Calculated properties

crystal & system & functional & remark & quadrupole coupling C_Q of ¹⁷O [MHz] \\
\hline
amorphous InGaZnO4 of low density (5.53 g/cm³) & O atom (bonded to 3 In and 1 Ga; 3.15 Å from the defect) at an O vacancy holding one H (charge +1; as H on metal; the missing O was bonded to 2 In and 1 Zn; nearest metals In at 2.1 Å, In at 2.1 Å, Zn at 2.7 Å, Zn at 3.6 Å and Zn at 3.6 Å) & HSE06 on r2SCAN geometries & such values missed their lab check; a learned potential made the glass & -2.46 \\